Q: What does DFT-PBEsol give for TaVO4 (#65) (at 5 GPa)?
A: The lattice constant a is 6.602 Å, the lattice constant b is 6.513 Å, the lattice constant c is 2.977 Å, the density is 7.676 g/cm³, the mean distance to the nearest neighbour is 1.971 Å and the mean distance from the V site to its 6 nearest neighbours is 1.970 Å.

Q: What does DFT-PBE give for WC-type MoC (-1% uniaxial strain along [0001])?
A: The lattice constant a is 2.923 Å, the lattice constant c is 2.799 Å, the density is 8.656 g/cm³, the mean distance to the nearest neighbour is 2.192 Å, the shortest distance from C to its first shell of neighbours is 2.192 Å and the longest distance from C to its first shell of neighbours is 2.192 Å.
Experimentally, unstrained MoC (simple hexagonal, P-6m2) has a = 2.904, c = 2.815 Å. Experimentally, unstrained MoC (γ, hexagonal, P-6m2) has a density of 8.65 g/cm³.

Task: estimate the DFT-PBEsol result for ordered Si0.5Sn0.5 (#156).
Answer: lattice constant a 4.204 Å, lattice constant c 10.49 Å, density 4.553 g/cm³, mean distance to the nearest neighbour 2.517 Å, shortest distance from Si to its first shell of neighbours 2.351 Å and longest distance from Si to its first shell of neighbours 2.588 Å

Task: estimate the DFT-PBE result for AuCuSn2 (#51) (+3% uniaxial strain along [010]).
Answer: lattice constant a 5.438 Å, lattice constant b 4.350 Å, lattice constant c 7.377 Å, density 9.477 g/cm³, mean distance to the nearest neighbour 2.727 Å and shortest distance from Au to its first shell of neighbours 2.719 Å